Within HSE, tetragonal YMnAu4 intermetallic [P4/mmm] is found to have a calculated band gap of 0.0 eV.
The (100) face of tetragonal PrRu2P2 (praseodymium ruthenium phosphide) [I4/mmm] (8.1 Å thick layer) was studied in BEEF-vdW, where its calculated band gap equals 0.0 eV.
Within r2SCAN+D3(BJ), the (110) face of tetragonal Ta3In intermetallic [P4/mmm] (4.8 Å thick layer) is found to have a calculated band gap of 0.0 eV.
hexagonal RhNi3 intermetallic [P63/mmc] was studied in TM, where its calculated band gap equals 0.0 eV.